Q: What does OFR2 give for Pt8Al (I4/mmm, tetragonal) (-3% strain along the [001] axis, no transverse cell relaxation)?
A: The average DOS within approximately ±0.2 eV of the Fermi level is 0.859 states/eV per atom, the strain energy per atom is 14.79 meV atom⁻¹ and the uniaxial stress (+ tensile, − compressive) is -11.03 GPa.

Task: estimate the PBEsol result for AlS (I4/mmm, tetragonal).
Answer: computed energy gap 0.40 eV

Task: estimate the PBEsol result for Al6N2P3As (P3m1, trigonal) (biaxially strained by +2% in the (0001) plane).
Answer: strain energy per atom 7.595 meV atom⁻¹ and half-trace of the in-plane stress tensor (compression negative) 3.525 GPa

Q: What does HSE06 give for AuTaF6 (R-3, rhombohedral) (remark: doubtful: it includes the strain energy of another functional's geometry)?
A: The formation energy per atom is -2.60 eV atom⁻¹.

Q: What does r²SCAN give for GaAl6NAs6 (Cm, monoclinic)?
A: The computed Eg^dir is 0.790 eV.

Q: What does PBEsol give for Ba2SrHgO4 (P2/m, monoclinic) (remark: doubtful)?
A: The average distance from each atom to its closest neighbor is 2.337 Å, the b is 3.960 Å and the average nearest-neighbor distance at the 2-coordinate Sr site is 2.397 Å.

Task: estimate the PBEsol result for MnCoPd2Cu8 (I4mm, tetragonal) (lattice parameters set to MnCoPd2Ni8 values).
Answer: average DOS within approximately ±0.4 eV of the Fermi level 0.542 states/eV per atom, spin polarisation of the electronic states near the Fermi level -18.01 % and largest atomic spin magnetic moment 3.205 μB

Q: What does MACE-MPA-0 (machine-learned potential) give for Ag2TiSe3 (Cmc21, orthorhombic)?
A: The lowest zone-center optical phonon frequency (negative if imaginary) is 30.54 1/cm.